Computed values

* GaRuSr2 (No. 160), neutral Ga-on-Ru antisite (Ga_Ru), 28-atom supercell, elemental reference states: DFT-r2SCAN formation energy -0.79 eV
* InCu4Ca (No. 216), Ti substitutional on Ca (Ti_Ca), substituted fraction x = 1/4: r2SCAN+SOC substitution energy 0.39 eV
* RhNiF6 (No. 148), neutral F self-interstitial (F_i), 32 atoms/cell: HISS calculated gap between filled and empty levels 2.985 eV, net spin moment of the cell 11 μB, largest spin moment on one atom 1.808 μB
* BiTl5Te4 (No. 12): PET-MAD-S 1.6 (machine-learned potential) formation energy -0.35 eV/atom
* TlLaI (No. 164), atomically thin sheet, 1 monolayer: DFT (LDA) electron affinity 3.94 eV
* Sc7AlN8 (Pmmm), neutral N vacancy (site 4 of 4), 32-atom cell: DFT-HSE06 calculated widest gap near the Fermi level 0.404 eV, calculated gap between filled and empty levels 0.000 eV
* CuAgSb (No. 129), (001) face, 12.6 Å thin film: DFT-HSE06 work function 4.59 eV
* NbYb2AsO8 (No. 119): DFT-PBEsol electron effective mass 0.63 m_e
* ordered Co2FeSi0.25Ge0.75 (No. 221): DFT-PBEsol (remark: doubtful) spin polarisation near the Fermi level -55.10 %
* AuPtCa2 (No. 123), (110) face, 12.4 Å thin film: r2SCAN+SOC (remark: doubtful) density of states within about 0.2 eV of the Fermi level 0.471 states/eV per atom
* In2Al3Ga3P6Sb2 (Cm): PET-OMAD-S (machine-learned potential) shear modulus (Hill average) 31.25 GPa, Young's modulus (Hill average) 81.12 GPa, highest zone-centre vibration of the computed cell 425.6 cm⁻¹, energy of mixing from InGa3P3Sb and InAl3P3Sb in the P3m1 structure 2.351 meV/atom, Poisson's ratio (Hill average) 0.298, Vickers hardness (empirical estimate) 4.718 GPa
* In3Cu2RhMg3 (No. 189), (10-10) face, 19.7 Å thin film: DFT-r2SCAN work function 4.13 eV
* MnSc2S4 (No. 12), Cl substitutional on S (Cl_S) (4-fold site), substituted fraction x = 1/16: DFT-PBEsol substitution energy -0.39 eV
* rock-salt SnSe, Lu substitutional on Sn (Lu_Sn), substituted fraction x = 1/16: WC (remark: doubtful) substitution energy -2.59 eV
* AuAsTe4 (C2/m), neutral Au interstitial, 36-atom cell, from the pure elements: DFT-r2SCAN formation energy 1.29 eV
* In2CuSe3Cl (No. 8), (010) face, 10.2 Å thin film: DFT (LDA) (remark: doubtful: it includes the strain energy of another functional's geometry) surface energy 0.54 J/m2
* ordered ZnS0.4Se0.2Te0.4 (No. 160): DFT-PBEsol (remark: without LO-TO splitting) highest zone-center phonon 324 cm-1
* Mo4W2Ta (No. 8): EAM (force field) shear modulus (Hill average) 121.4 GPa, Young's modulus (Hill average) 317.4 GPa, Poisson's ratio (Hill average) 0.307, longitudinal speed of sound in a polycrystal 5.628 km/s, transverse speed of sound in a polycrystal 2.968 km/s, elastic Debye temperature 391.6 K
* Cs2LiIrBr6 (P-3m1): DFT (LDA) (remark: doubtful: it includes the strain energy of another functional's geometry) formation energy -1.45 eV/atom
* Sn3Bi2As6 (No. 8), Pb substitutional on Sn (Pb_Sn) (site 3 of 3), substituted fraction x = 1/9: DFT-PBEsol density of states within about 0.4 eV of the Fermi level 0.287 states/eV per atom
* Sn6Ir5Mn (No. 162), intermediate defect pair: MS2 density of states within about 0.4 eV of the Fermi level 0.481 states/eV per atom, spin polarisation near the Fermi level -7.75 %, net spin moment of the cell 6.891 μB, largest spin moment on one atom 3.595 μB
* AlAuTa2 (No. 99), (110) face, 10.1 Å thin film: WC (remark: doubtful: it includes the strain energy of another functional's geometry) surface energy 2.20 J/m2
* PdLaSi (No. 194), Al substitutional on Si (Al_Si), substituted fraction x = 1/8: DFT-r2SCAN substitution energy 0.77 eV
* CaP (P-62m): DFT-r2SCAN lattice constant a 7.648 Å, lattice constant c 5.726 Å, density 2.440 g/cm³, mean distance to the nearest neighbour 2.598 Å, mean distance from P to its nearest neighbour 2.274 Å
* RuNb3 (No. 63): HSE12 density of states within about 0.2 eV of the Fermi level 0.402 states/eV per atom
* SnAg (No. 87), (100) face, 5.3 Å thin film: DFT-PBEsol work function 4.48 eV
* Co2MnTi (No. 123): DFT-r2SCAN (remark: doubtful) density of states within about 0.4 eV of the Fermi level 0.286 states/eV per atom, spin polarisation near the Fermi level 56.90 %, largest spin moment on one atom 3.439 μB
* CuNiCo (No. 129): r2SCAN+SOC magnetic moment 0.78 μB/atom
* InCuSiO4 (No. 74), Bi substitutional on Si (Bi_Si), substituted fraction x = 1/6: DFT-r2SCAN lattice constant a 5.895 Å, lattice constant b 6.892 Å, lattice constant c 7.926 Å, mean distance from the doped site to its 4 nearest neighbours 2.272 Å, change in volume per atom 4.376 %
* ordered Hf0.8Zr0.2Se1.6Te0.4 (No. 156): HSE12s density of states within about 0.4 eV of the Fermi level 0.121 states/eV per atom
* Cu2CaSi (No. 194), (10-10) face, 3.5 Å thin film: DFT-HSE06 (remark: doubtful: it includes the strain energy of another functional's geometry) surface energy 1.28 J/m2
* Ga3PdSc2 (No. 194): PET-OMat-S (machine-learned potential) bulk modulus 96 GPa